Compound  Space group  System  Theory  Remark  Result  expt.
SnZrSe4  P-4m2, #115  -  DFT (LDA)  -  electronic density of states near the Fermi level (within about 0.2 eV) 0.218 states/eV per atom  -
TaSnS3Se  P3m1  on the lattice of VSnS3Se  DFT-PBEsol  -  electronic density of states near the Fermi level (within about 0.2 eV) 0.345 states/eV per atom  -
Zn2RuPt  P4/mmm  at 2 GPa  DFT (LDA)  -  electronic density of states near the Fermi level (within about 0.2 eV) 0.844 states/eV per atom  -
NbTaSe5  I4mm, #107  -  DFT-PBE  -  electronic density of states near the Fermi level (within about 0.2 eV) 0.538 states/eV per atom  -
cubic Laves phase Al2Y  -  -  AM05  -  electronic density of states near the Fermi level (within about 0.2 eV) 0.639 states/eV per atom  -
MnWO4  Cmmm, #65  -  DFT-PBEsol  -  electronic density of states near the Fermi level (within about 0.2 eV) 0.331 states/eV per atom; spin polarization near E_F 39.09 %; max. atomic spin moment m_s 3.694 Bohr magnetons  MnWO4 (P2/c): ordered moment 4.42 μB (for Mn)
Ru4GeSi  P-6m2, #187  -  DFT-PBE  -  electronic density of states near the Fermi level (within about 0.2 eV) 1.296 states/eV per atom; spin polarization near E_F -34.04 %; max. atomic spin moment m_s 0.635 Bohr magnetons  -
HgZn2PSb  P4mm  -  DFT (LDA)  doubtful  electronic density of states near the Fermi level (within about 0.2 eV) 0.322 states/eV per atom  -